Calculated properties

r²SCAN gives CdAgLiGeSe3Te (P1, #1) an energy of mixing ΔE_mix (reference states: Li2CdGeSe3Te and Ag2CdGeSe3Te, both in space group Cm) of -1.866 meV per atom.